Formula; Symmetry; Case; Theory; K0 [GPa]
WSi₂Ru; Fm3̄m; -; PBEsol; 254
ordered Mg₀.₅Zn₀.₅O; R3m; +1.5% biaxial strain in the (0001) plane; PBEsol; 122
Os₂Zr; P6₃/mmc; -; PET-OMAD-S (machine-learned potential); 263
ScCaGeH; P6̄m2; -; LDA; 63